Ta2GaC (space group R-3m); HSE06 (remark: without LO-TO splitting); highest optical phonon frequency at Γ: 708 cm-1
GaGd4Hg2Pt (space group Pmmm, #47); HISS; calculated electronic band gap: 0.00 eV
AgMgRbTe2 (space group I-4m2, #119); GGA-PBEsol; mean atomic volume: 30.7 Å3/atom
AgCoSn6 (space group R-3, #148); GGA-PBEsol; bulk modulus: 66 GPa
CuFeIr6 (space group P4/mmm, #123), -2.4% uniaxial deformation along [110]; LDA; calculated electronic band gap: 0.00 eV
InMnZr2 (space group P4/mmm, #123), external pressure of 7.5 GPa; HSE06; mean atomic volume: 19.8 Å3/atom
Ca2TeF2 (space group P-3m1); r²SCAN; lowest zone-center optical phonon frequency (negative if imaginary): 122.8 cm-1; relative permittivity ε_r (electronic contribution, averaged over directions): 3.864; orientationally averaged refractive index in the long-wavelength limit: 1.966
V2IrNi2Si4 (space group P3m1); LDA; magnetization M: 0.14 μ_B/atom